Calculated properties

Crystal & Space group & System & Theory & Remark & Result \\
\hline
Sb2OSe2 & P4/nmm & -3% uniaxial strain along [100] & PBE+D4 & - & energy difference ΔE with respect to the unstrained lattice 5.221 meV/atom; uniaxial stress σ (positive in tension) -1.651 GPa \\
HfSn3S8 & R-3m & - & DFT-PBE & doubtful: it includes the strain energy of another functional's geometry & formation energy from the elements -0.63 eV/atom \\
rhombohedral scandium indium nitride (Sc$_{6}$InN$_{7}$) & No. 166 & biaxial ε$_{∥}$ = +1.5%, (0001) plane & DFT-PBEsol & - & length of lattice vector a 3.236 angstrom; unit-cell parameter c 53.95 angstrom; crystallographic density D$_{x}$ 4.914 g/cc; average nearest-neighbour interatomic distance 2.259 angstrom; smallest first-neighbour distance of scandium 2.236 angstrom; maximum first-shell bond length around scandium 2.267 angstrom \\
Ge7Si3 & R3m & -1.6% biaxial strain in the (10-10) plane & PET-OMat-S (machine-learned potential) & - & energy difference ΔE with respect to the unstrained lattice 5.618 meV/atom; mean in-plane stress (negative in compression) -2.525 GPa \\
Ru3RhAl4 & P4/mmm & P4/mmm order with 33% unlike pairs & DFT (r2SCAN) & - & crystallographic density D$_{x}$ 8.063 g/cc; average nearest-neighbour interatomic distance 2.578 angstrom \\
trigonal Sn$_{5}$S$_{2}$Se$_{8}$ & No. 164 & - & PBE+D3(BJ) & - & crystallographic density D$_{x}$ 5.748 g/cc; average nearest-neighbour interatomic distance 2.692 angstrom; length of lattice vector a 3.800 angstrom; avg. NN distance at the Sn site (6 neighbors) 2.697 angstrom \\
hexagonal lanthanum vanadium silicide (LaVSi$_{3}$) & No. 194 & - & DFT-PBE & - & net magnetic moment μ 0.00 μB per atom \\
monoclinic silver copper chloride (Ag$_{3}$Cu$_{2}$Cl$_{5}$) & No. 12 & biaxial ε$_{∥}$ = -1%, (010) plane & DFT (LDA) & - & computed band-gap energy 0.58 eV \\